First-principles data

(112)-oriented CsCuSc₂S₄ surface [P2/m, No. 10]
functional: r²SCAN+rVV10
E_surf: 0.5 J m-2

(101)-oriented CuAu-type NbIr surface
functional: r²SCAN
E_surf: 2.3 J m-2

VMoO₅(OH) [P1̄, No. 2]
functional: r²SCAN+D4
ΔE_f: -2.1 eV atom⁻¹

LiYGeSe₄ [Pnma, No. 62]
functional: r²SCAN+rVV10
ΔE_f: -1.2 eV atom⁻¹